DFT results

| Crystal | Case | Functional | Remark | ω_harm of the guest (highest mode, fixed host) [cm⁻¹] | 2nd highest harmonic frequency of the guest (host atoms fixed) [cm⁻¹] | Harmonic wavenumber ν̃ of the 3rd highest guest mode in a rigid glass matrix [cm⁻¹] | 4th highest harmonic vibrational wavenumber of the guest in the rigid glass [cm⁻¹] | 5th highest harmonic vibrational wavenumber of the guest in the rigid glass [cm⁻¹] | 6th highest harmonic vibrational wavenumber of the guest in the rigid glass [cm⁻¹] |
|---|---|---|---|---|---|---|---|---|---|
| SiO₂ glass | one NH3 molecule, at one cell's bottleneck, in a ring of 10 Si and 10 O atoms, centred 2.48 Å from the nearest atom of the undisturbed glass, closest contact H to O 2.11 Å, at the transition state | r²SCAN+rVV10 | a learned potential made the glass; a lower path may be missing | 3660 | 3570 | 3470 | 1640 | 1620 | 1140 |